DFT results

Within PBEsol, with HSE06's band energies, Hf2CO2 in P-3m1 (carriers: both) is found to have an electron mobility along the highest-mobility axis (full matrix elements) of 340 cm²/(V s), an electron mobility perpendicular to the c axis in a tetragonal, trigonal or hexagonal crystal of 340 cm²/(V s), an electron mobility along the c axis of a tetragonal, trigonal or hexagonal crystal of 280 cm²/(V s), an n-type weighted mobility μn(md*/m0)^(3/2) of 260 cm²/(V s), an electron momentum relaxation time of 66 fs and an absolute value of the Seebeck coefficient S at n = 10¹⁸ cm⁻³ (n-type, same model) of 420 μV K⁻¹. Within PBEsol, with HSE06's band energies, CuBS2 in I-42d, #122 (carriers: both) is found to have an electron mobility along the highest-mobility axis (full matrix elements) of 1100 cm²/(V s), an electron mobility perpendicular to the c axis in a tetragonal, trigonal or hexagonal crystal of 1100 cm²/(V s), an electron mobility along the c axis of a tetragonal, trigonal or hexagonal crystal of 560 cm²/(V s), an n-type weighted mobility μn(md*/m0)^(3/2) of 250 cm²/(V s), an electron momentum relaxation time of 210 fs and an absolute value of the Seebeck coefficient S at n = 10¹⁸ cm⁻³ (n-type, same model) of 340 μV K⁻¹. BaO in P63/mmc (carriers: electrons) was studied in PBEsol, with HSE06's band energies, where its electron mobility along the highest-mobility axis (full matrix elements) equals 49 cm²/(V s), its electron mobility perpendicular to the c axis in a tetragonal, trigonal or hexagonal crystal equals 49 cm²/(V s), its electron mobility along the c axis of a tetragonal, trigonal or hexagonal crystal equals 34 cm²/(V s), its n-type weighted mobility μn(md*/m0)^(3/2) equals 12 cm²/(V s), its electron momentum relaxation time equals 11 fs and its absolute value of the Seebeck coefficient S at n = 10¹⁸ cm⁻³ (n-type, same model) equals 340 μV K⁻¹. Within PBEsol, with HSE06's band energies, HgBeTe2 in I-42d (carriers: electrons) is found to have an electron mobility along the highest-mobility axis (full matrix elements) of 310 cm²/(V s), an electron mobility perpendicular to the c axis in a tetragonal, trigonal or hexagonal crystal of 310 cm²/(V s), an n-type weighted mobility μn(md*/m0)^(3/2) of 43 cm²/(V s), an electron momentum relaxation time of 40 fs, an absolute value of the Seebeck coefficient S at n = 10¹⁸ cm⁻³ (n-type, same model) of 350 μV K⁻¹ and an n-type density-of-states effective mass from HSE06 bands of 0.30 m_e. Ca3Mg2Cu2As4 in P-3m1 (carriers: electrons) was studied in PBEsol, with HSE06's band energies, where its electron mobility along the highest-mobility axis (full matrix elements) equals 150 cm²/(V s), its electron mobility perpendicular to the c axis in a tetragonal, trigonal or hexagonal crystal equals 150 cm²/(V s), its electron mobility along the c axis of a tetragonal, trigonal or hexagonal crystal equals 27 cm²/(V s), its n-type weighted mobility μn(md*/m0)^(3/2) equals 220 cm²/(V s), its electron momentum relaxation time equals 27 fs and its absolute value of the Seebeck coefficient S at n = 10¹⁸ cm⁻³ (n-type, same model) equals 500 μV K⁻¹. Within PBEsol, with HSE06's band energies, beta-gallium oxide (carriers: electrons) is found to have an electron mobility along the highest-mobility axis (full matrix elements) of 310 cm²/(V s), an n-type weighted mobility μn(md*/m0)^(3/2) of 40 cm²/(V s), an electron momentum relaxation time of 45 fs, an absolute value of the Seebeck coefficient S at n = 10¹⁸ cm⁻³ (n-type, same model) of 280 μV K⁻¹, an acoustic-mode share of the resistance to electron transport, to the nearest 5 percent of 0.00 % and an n-type density-of-states effective mass from HSE06 bands of 0.27 m_e. Within PBEsol, with HSE06's band energies, MgSb in Pbca (carriers: electrons) is found to have an electron mobility along the highest-mobility axis (full matrix elements) of 170 cm²/(V s), an n-type weighted mobility μn(md*/m0)^(3/2) of 210 cm²/(V s), an electron momentum relaxation time of 26 fs, an absolute value of the Seebeck coefficient S at n = 10¹⁸ cm⁻³ (n-type, same model) of 490 μV K⁻¹, an acoustic-mode share of the resistance to electron transport, to the nearest 5 percent of 5 % and an n-type density-of-states effective mass from HSE06 bands of 1.35 m_e. 3R-ScAgO2 (carriers: electrons) was studied in PBEsol, with HSE06's band energies, where its electron mobility along the highest-mobility axis (full matrix elements) equals 170 cm²/(V s), its electron mobility perpendicular to the c axis in a tetragonal, trigonal or hexagonal crystal equals 56 cm²/(V s), its electron mobility along the c axis equals 170 cm²/(V s), its n-type weighted mobility μn(md*/m0)^(3/2) equals 64 cm²/(V s), its electron momentum relaxation time equals 33 fs and its absolute value of the Seebeck coefficient S at n = 10¹⁸ cm⁻³ (n-type, same model) equals 410 μV K⁻¹. Within PBEsol, with HSE06's band energies, magnesium orthotellurate in R3, #146 (carriers: electrons) is found to have an electron mobility along the highest-mobility axis (full matrix elements) of 130 cm²/(V s), an electron mobility perpendicular to the c axis in a tetragonal, trigonal or hexagonal crystal of 130 cm²/(V s), an electron mobility along the c axis of a tetragonal, trigonal or hexagonal crystal of 120 cm²/(V s), an n-type weighted mobility μn(md*/m0)^(3/2) of 39 cm²/(V s), an electron momentum relaxation time of 34 fs and an absolute value of the Seebeck coefficient S at n = 10¹⁸ cm⁻³ (n-type, same model) of 340 μV K⁻¹. Within PBEsol, with HSE06's band energies, 2H-MoS2 in P63/mmc (carriers: electrons) is found to have an electron mobility along the highest-mobility axis (full matrix elements) of 190 cm²/(V s), an electron mobility perpendicular to the c axis in a tetragonal, trigonal or hexagonal crystal of 190 cm²/(V s), an electron mobility along the c axis of a tetragonal, trigonal or hexagonal crystal of 14 cm²/(V s), an n-type weighted mobility of 670 cm²/(V s), an electron momentum relaxation time of 48 fs and an absolute value of the Seebeck coefficient S at n = 10¹⁸ cm⁻³ (n-type, same model) of 560 μV K⁻¹. SnAl2ZnAs4 in I-4, #82 (carriers: electrons) was studied in PBEsol, with HSE06's band energies, where its electron mobility along the highest-mobility axis (full matrix elements) equals 1800 cm²/(V s), its electron mobility perpendicular to the c axis in a tetragonal, trigonal or hexagonal crystal equals 1800 cm²/(V s), its n-type weighted mobility μn(md*/m0)^(3/2) equals 360 cm²/(V s), its electron momentum relaxation time equals 180 fs, its absolute value of the Seebeck coefficient S at n = 10¹⁸ cm⁻³ (n-type, same model) equals 320 μV K⁻¹ and its n-type density-of-states effective mass from HSE06 bands equals 0.35 m_e.